Simulation summary

| Compound | Space group | Case | Functional | Remark | Electron affinity (EA) [eV] | experiment |
|---|---|---|---|---|---|---|
| beta-Si₃N₄(0001) slab | - | 5.8 Å film | DFT (PBEsol) | - | 3.92 | Si3N4 (amorphous): electron affinity 2 eV |
| ordered In₀.₂₅Ga₀.₇₅Se | - | atomically thin sheet | r2SCAN meta-GGA | doubtful | 3.84 | - |
| trigonal MgHgZnTe₃(112̄0) slab | #156 | 6.7 Å film | DFT (PBE) | - | 3.48 | - |
| rocksalt YN(001) slab | #225 | 9.7 Å film | r2SCAN meta-GGA | - | 2.60 | - |
| hexagonal Na₆SbBi(112̄0) slab | #187 | 13.6 Å film | HSE06+D3(BJ) | - | 3.33 | - |
| trigonal ordered GaTe₀.₅Se₀.₅ | #164 | atomically thin sheet, 2 layers | PBEsol+D3 | - | 4.25 | - |
| ordered Sc₂Se₀.₅S₂.₅ | - | V_{S}[0] (site 3 of 5) in a sheet, 30-atom cell | DFT (PBE) | doubtful | 5.00 | - |
| monoclinic CaCdCl₄ | #12 | atomically thin sheet, 1 layer | HSE06@PBE | - | 3.56 | - |